Computed values

amorphous SiO2 with a surface OH density of 4.1 nm⁻², band of the antisymmetric Si-O stretch of O bonded to two Si (one mode per cell) at the reacting site after the step O-H* + SiMe3(OEt) → O-SiMe2(OEt)* + CH4, supercell cross-section 1.5 nm² by PBEsol (remark: not checked against measurements; one small patch, and a learned potential made the glass; the product may have lower forms; rough, from few k-points) -> integrated IR absorption intensity per cell, summed over both in-plane polarisations 210 km/mol